Simulation summary

According to DFT (r2SCAN), interstitial C next to interstitial C in diamond cubic Si (Fd-3m) (charge -1, C2h symmetry, local vibrational mode: the 2nd highest of 5, shared by the defect's C and C) has a mode frequency (harmonic) of 1060 cm-1, a harmonic frequency calculated in the 64-atom host supercell with one k-point of 1078 cm-1, a harmonic wavenumber for ¹²C → ¹³C isotopic substitution at both C sites of the defect of 1026 cm-1 and a harmonic wavenumber for ²⁸Si → ³⁰Si substitution at a site 1.78 Å from the C atom of the defect of 1058 cm-1.

According to RPBE at r2SCAN's lattice, the B<sub>Si</sub>–P<sub>Si</sub> pair in quartz (silica) (P3<sub>2</sub>21) (charge 0, C1 symmetry, local vibrational mode: the highest of 6) (remark: its lab check passed, but had no case like this) has a mode frequency (harmonic) of 1291 cm-1.

According to DFT (PBEsol), the band of the O-H stretch of OH bonded to three Hf (one mode per cell) at the reacting site after the step O-H* + HfCl4 → O-HfCl3* + HCl on hydroxylated monoclinic HfO2(001), with 7.6 bridging OH per nm² (1.1 nm² cell) (remark: such values missed their lab check in r2SCAN+rVV10; the product may have lower forms) has a harmonic normal-mode frequency of 3585 cm-1.